| formula | case | functional | remark | result |
|---|---|---|---|---|
| C_i point defect near the interface of a-Al₂O₃ on a-InGaZn₄O₇ | 1.3 Å into the amorphous Al2O3 from interface 2, bonded to 2 O + 1 Zn at charge +2, bonded to 1 Al + 1 In + 2 O at charge 0 | HSE06 | one site in one model; one charge is only metastable; includes a wider rearrangement of the stack; not converged with the cell's size; its depth differs with its charge; this method missed its lab check | ε(+2/+1) − E_VBM, a-InGaZn₄O₇ 3.16 eV; energy from the +2/+1 transition level up to the amorphous InGaZn₄O₇ CBM -0.69 eV; ε(+2/+1) − E_VBM, a-Al₂O₃ 3.19 eV; energy from the +2/+1 transition level up to the amorphous Al₂O₃ CBM 2.25 eV; ε(+2/0) − E_VBM, a-InGaZn₄O₇ 2.83 eV; energy from the +2/0 transition level up to the amorphous InGaZn₄O₇ CBM -0.36 eV |
| Zn vacancy near the buried interface between amorphous HfO₂ (top) and amorphous InGaZn₄O₇ (bottom) | 2.2 Å into the a-InGaZn₄O₇ from interface 1 | TASK | one site in one model; a metastable level in HSE06; the glass itself may hold the carrier; the defect moves or rebonds away from this site; includes a wider rearrangement of the stack; the same calculation in HSE06 missed its lab check | ε(+1/0) − E_VBM, a-InGaZn₄O₇ 0.64 eV |